Calculated properties

Sr7Y6SF30 in R-3 by r2SCAN shifted to the HSE06 gap -> direct optical absorption onset E_onset at 1 μm⁻¹ 6.76 eV, calculated offset of the absorption onset above the band gap 0.00 eV, direct optical absorption onset E_onset at 10 μm⁻¹ 6.76 eV, α at 589 nm (direct transitions only) 0.00 per μm, photovoltaic efficiency limit of a 0.5 μm film from direct optical transitions 0.0 %
Cs2NaCrCl6 in P-3m1 by r2SCAN+U+rVV10 shifted to the HSE06 gap -> direct optical absorption onset E_onset at 1 μm⁻¹ 4.38 eV, calculated offset of the absorption onset above the band gap 0.19 eV, direct optical absorption onset E_onset at 10 μm⁻¹ 4.62 eV, α at 589 nm (direct transitions only) 0.00 per μm, photovoltaic efficiency limit of a 0.5 μm film from direct optical transitions 0.0 %
Cs2BaI4 in C2/m by r2SCAN+rVV10 shifted to the HSE06 gap -> direct optical absorption onset E_onset at 1 μm⁻¹ 4.90 eV, calculated offset of the absorption onset above the band gap 0.64 eV, direct optical absorption onset E_onset at 10 μm⁻¹ 5.33 eV, α at 589 nm (direct transitions only) 0.00 per μm, photovoltaic efficiency limit of a 0.5 μm film from direct optical transitions 0.0 %
RbCuInCl6 in C2 by r2SCAN+rVV10 shifted to the HSE06 gap -> direct optical absorption onset E_onset at 1 μm⁻¹ 3.15 eV, calculated offset of the absorption onset above the band gap 0.22 eV, direct optical absorption onset E_onset at 10 μm⁻¹ 4.09 eV, α at 589 nm (direct transitions only) 0.00 per μm, photovoltaic efficiency limit of a 0.5 μm film from direct optical transitions 1.1 %
K2Li2P2O7 in C2/c by r2SCAN shifted to the HSE06 gap -> direct optical absorption onset E_onset at 1 μm⁻¹ 8.09 eV, calculated offset of the absorption onset above the band gap 0.99 eV, direct optical absorption onset E_onset at 10 μm⁻¹ 8.90 eV, α at 589 nm (direct transitions only) 0.00 per μm, photovoltaic efficiency limit of a 0.5 μm film from direct optical transitions 0.0 %
Na2CdSiS4 in I-4 by r2SCAN shifted to the HSE06 gap -> direct optical absorption onset E_onset at 1 μm⁻¹ 4.16 eV, calculated offset of the absorption onset above the band gap 0.35 eV, direct optical absorption onset E_onset at 10 μm⁻¹ 4.82 eV, α at 589 nm (direct transitions only) 0.00 per μm, photovoltaic efficiency limit of a 0.5 μm film from direct optical transitions 0.0 %
CrPaTaO6 in C2/c by r2SCAN+U shifted to the HSE06 gap -> direct optical absorption onset E_onset at 1 μm⁻¹ 3.40 eV, calculated offset of the absorption onset above the band gap 0.19 eV, direct optical absorption onset E_onset at 10 μm⁻¹ 3.93 eV, α at 589 nm (direct transitions only) 0.00 per μm, photovoltaic efficiency limit of a 0.5 μm film from direct optical transitions 1.7 %
AlTiTaO6 in P42nm by r2SCAN shifted to the HSE06 gap -> direct optical absorption onset E_onset at 1 μm⁻¹ 4.43 eV, calculated offset of the absorption onset above the band gap 0.76 eV, direct optical absorption onset E_onset at 10 μm⁻¹ 4.65 eV, α at 589 nm (direct transitions only) 0.00 per μm, photovoltaic efficiency limit of a 0.5 μm film from direct optical transitions 0.0 %
K2HfF6 (potassium hexafluorohafnate) in C2/c by r2SCAN shifted to the HSE06 gap -> direct optical absorption onset E_onset at 1 μm⁻¹ 9.22 eV, calculated offset of the absorption onset above the band gap 0.43 eV, direct optical absorption onset E_onset at 10 μm⁻¹ 9.59 eV, α at 589 nm (direct transitions only) 0.00 per μm, photovoltaic efficiency limit of a 0.5 μm film from direct optical transitions 0.0 %
BaAg2ZrBr8 in P-1 by r2SCAN+rVV10 shifted to the HSE06 gap -> direct optical absorption onset E_onset at 1 μm⁻¹ 2.81 eV, calculated offset of the absorption onset above the band gap 0.09 eV, direct optical absorption onset E_onset at 10 μm⁻¹ 3.72 eV, α at 589 nm (direct transitions only) 0.00 per μm, photovoltaic efficiency limit of a 0.5 μm film from direct optical transitions 6.5 %
CsCmS2 in R-3m by r2SCAN+rVV10 shifted to the HSE06 gap -> direct optical absorption onset E_onset at 1 μm⁻¹ 3.05 eV, calculated offset of the absorption onset above the band gap 0.13 eV, direct optical absorption onset E_onset at 10 μm⁻¹ 3.50 eV, α at 589 nm (direct transitions only) 0.00 per μm, photovoltaic efficiency limit of a 0.5 μm film from direct optical transitions 3.9 %
orthorhombic barium metasilicate by r2SCAN shifted to the HSE06 gap -> direct optical absorption onset E_onset at 1 μm⁻¹ 7.07 eV, calculated offset of the absorption onset above the band gap 0.69 eV, direct optical absorption onset E_onset at 10 μm⁻¹ 7.55 eV, α at 589 nm (direct transitions only) 0.00 per μm, photovoltaic efficiency limit of a 0.5 μm film from direct optical transitions 0.0 %
B-type erbium monosilicate by r2SCAN shifted to the HSE06 gap (remark: 4f levels left out) -> direct optical absorption onset E_onset at 1 μm⁻¹ 6.66 eV, calculated offset of the absorption onset above the band gap 0.21 eV, direct optical absorption onset E_onset at 10 μm⁻¹ 7.53 eV, α at 589 nm (direct transitions only) 0.00 per μm, photovoltaic efficiency limit of a 0.5 μm film from direct optical transitions 0.0 %
Pb5SnBr12 in C2/m by r2SCAN+rVV10 shifted to the HSE06 gap -> direct optical absorption onset E_onset at 1 μm⁻¹ 3.47 eV, calculated offset of the absorption onset above the band gap 0.59 eV, direct optical absorption onset E_onset at 10 μm⁻¹ 4.19 eV, α at 589 nm (direct transitions only) 0.00 per μm, photovoltaic efficiency limit of a 0.5 μm film from direct optical transitions 2.3 %
WO(Se2O5)(SeO3) in Cc by r2SCAN+rVV10 shifted to the HSE06 gap -> direct optical absorption onset E_onset at 1 μm⁻¹ 3.73 eV, calculated offset of the absorption onset above the band gap 0.16 eV, direct optical absorption onset E_onset at 10 μm⁻¹ 4.23 eV, α at 589 nm (direct transitions only) 0.00 per μm, photovoltaic efficiency limit of a 0.5 μm film from direct optical transitions 0.4 %
C6H22N2O6P2 in P21/c by r2SCAN+rVV10 shifted to the HSE06 gap -> direct optical absorption onset E_onset at 1 μm⁻¹ 8.35 eV, calculated offset of the absorption onset above the band gap 0.12 eV, direct optical absorption onset E_onset at 10 μm⁻¹ 8.48 eV, α at 589 nm (direct transitions only) 0.00 per μm, photovoltaic efficiency limit of a 0.5 μm film from direct optical transitions 0.0 %
TlPb2AlF8 in P-1 by r2SCAN shifted to the HSE06 gap -> direct optical absorption onset E_onset at 1 μm⁻¹ 5.43 eV, calculated offset of the absorption onset above the band gap 0.10 eV, direct optical absorption onset E_onset at 10 μm⁻¹ 5.53 eV, α at 589 nm (direct transitions only) 0.00 per μm, photovoltaic efficiency limit of a 0.5 μm film from direct optical transitions 0.0 %
LaAsO3 in R3m by r2SCAN shifted to the HSE06 gap -> direct optical absorption onset E_onset at 1 μm⁻¹ 5.50 eV, calculated offset of the absorption onset above the band gap 0.20 eV, direct optical absorption onset E_onset at 10 μm⁻¹ 5.56 eV, α at 589 nm (direct transitions only) 0.00 per μm, photovoltaic efficiency limit of a 0.5 μm film from direct optical transitions 0.0 %
K4MnMo3O12 in P-1 by r2SCAN+U shifted to the HSE06 gap -> direct optical absorption onset E_onset at 1 μm⁻¹ 3.92 eV, calculated offset of the absorption onset above the band gap 0.00 eV, direct optical absorption onset E_onset at 10 μm⁻¹ 4.08 eV, α at 589 nm (direct transitions only) 0.00 per μm, photovoltaic efficiency limit of a 0.5 μm film from direct optical transitions 0.1 %
CsNa2BS3 in Pmmn by r2SCAN+rVV10 shifted to the HSE06 gap -> direct optical absorption onset E_onset at 1 μm⁻¹ 4.28 eV, calculated offset of the absorption onset above the band gap 0.81 eV, direct optical absorption onset E_onset at 10 μm⁻¹ 4.54 eV, α at 589 nm (direct transitions only) 0.00 per μm, photovoltaic efficiency limit of a 0.5 μm film from direct optical transitions 0.1 %
CsCaMnBr5 in C2/c by r2SCAN+U+rVV10 shifted to the HSE06 gap -> direct optical absorption onset E_onset at 1 μm⁻¹ 5.33 eV, calculated offset of the absorption onset above the band gap 0.03 eV, direct optical absorption onset E_onset at 10 μm⁻¹ 5.80 eV, α at 589 nm (direct transitions only) 0.00 per μm, photovoltaic efficiency limit of a 0.5 μm film from direct optical transitions 0.0 %
PbHfBr6 in C2/m by r2SCAN shifted to the HSE06 gap with spin–orbit coupling -> direct optical absorption onset E_onset at 1 μm⁻¹ 3.27 eV, calculated offset of the absorption onset above the band gap 0.00 eV, direct optical absorption onset E_onset at 10 μm⁻¹ 3.46 eV, α at 589 nm (direct transitions only) 0.00 per μm, photovoltaic efficiency limit of a 0.5 μm film from direct optical transitions 2.4 %
C2H6O2N4 in P21/c by r2SCAN+rVV10 shifted to the HSE06 gap -> direct optical absorption onset E_onset at 1 μm⁻¹ 4.68 eV, calculated offset of the absorption onset above the band gap 0.14 eV, direct optical absorption onset E_onset at 10 μm⁻¹ 5.47 eV, α at 589 nm (direct transitions only) 0.00 per μm, photovoltaic efficiency limit of a 0.5 μm film from direct optical transitions 0.0 %
hexagonal lithium potassium sulfate by r2SCAN shifted to the HSE06 gap -> direct optical absorption onset E_onset at 1 μm⁻¹ 8.79 eV, calculated offset of the absorption onset above the band gap 1.52 eV, direct optical absorption onset E_onset at 10 μm⁻¹ 9.49 eV, α at 589 nm (direct transitions only) 0.00 per μm, photovoltaic efficiency limit of a 0.5 μm film from direct optical transitions 0.0 %
HfAt2O7 in Cmcm by r2SCAN shifted to the HSE06 gap with spin–orbit coupling -> direct optical absorption onset E_onset at 1 μm⁻¹ 3.18 eV, calculated offset of the absorption onset above the band gap 0.09 eV, direct optical absorption onset E_onset at 10 μm⁻¹ 3.27 eV, α at 589 nm (direct transitions only) 0.00 per μm, photovoltaic efficiency limit of a 0.5 μm film from direct optical transitions 2.8 %
orthorhombic lithium ditellurite by r2SCAN shifted to the HSE06 gap -> direct optical absorption onset E_onset at 1 μm⁻¹ 4.39 eV, calculated offset of the absorption onset above the band gap 0.19 eV, direct optical absorption onset E_onset at 10 μm⁻¹ 4.77 eV, α at 589 nm (direct transitions only) 0.00 per μm, photovoltaic efficiency limit of a 0.5 μm film from direct optical transitions 0.0 %
MgWO4 (magnesium tungstate) in I41/amd by r2SCAN shifted to the HSE06 gap -> direct optical absorption onset E_onset at 1 μm⁻¹ 6.24 eV, calculated offset of the absorption onset above the band gap 0.17 eV, direct optical absorption onset E_onset at 10 μm⁻¹ 6.51 eV, α at 589 nm (direct transitions only) 0.00 per μm, photovoltaic efficiency limit of a 0.5 μm film from direct optical transitions 0.0 %
C8H16N2NiS2 in C2/c by r2SCAN+rVV10 shifted to the HSE06 gap -> direct optical absorption onset E_onset at 1 μm⁻¹ 3.71 eV, calculated offset of the absorption onset above the band gap 0.06 eV, direct optical absorption onset E_onset at 10 μm⁻¹ 4.90 eV, α at 589 nm (direct transitions only) 0.00 per μm, photovoltaic efficiency limit of a 0.5 μm film from direct optical transitions 0.4 %
CsTl2MgCl5 in Immm by r2SCAN+rVV10 shifted to the HSE06 gap -> direct optical absorption onset E_onset at 1 μm⁻¹ 4.72 eV, calculated offset of the absorption onset above the band gap 0.03 eV, direct optical absorption onset E_onset at 10 μm⁻¹ 5.43 eV, α at 589 nm (direct transitions only) 0.00 per μm, photovoltaic efficiency limit of a 0.5 μm film from direct optical transitions 0.0 %
C2H2Cl2N2PbS2 in P212121 by r2SCAN+rVV10 shifted to the HSE06 gap -> direct optical absorption onset E_onset at 1 μm⁻¹ 3.81 eV, calculated offset of the absorption onset above the band gap 0.11 eV, direct optical absorption onset E_onset at 10 μm⁻¹ 3.84 eV, α at 589 nm (direct transitions only) 0.00 per μm, photovoltaic efficiency limit of a 0.5 μm film from direct optical transitions 0.2 %
Al9CrO12(BO3)2 in P1 by r2SCAN+U shifted to the HSE06 gap -> direct optical absorption onset E_onset at 1 μm⁻¹ 6.98 eV, calculated offset of the absorption onset above the band gap 1.38 eV, direct optical absorption onset E_onset at 10 μm⁻¹ 7.53 eV, α at 589 nm (direct transitions only) 0.00 per μm, photovoltaic efficiency limit of a 0.5 μm film from direct optical transitions 0.0 %
rhombohedral bismuth triiodide by r2SCAN+rVV10 shifted to the HSE06 gap -> direct optical absorption onset E_onset at 1 μm⁻¹ 3.11 eV, calculated offset of the absorption onset above the band gap 0.03 eV, direct optical absorption onset E_onset at 10 μm⁻¹ 3.20 eV, α at 589 nm (direct transitions only) 0.00 per μm, photovoltaic efficiency limit of a 0.5 μm film from direct optical transitions 3.4 %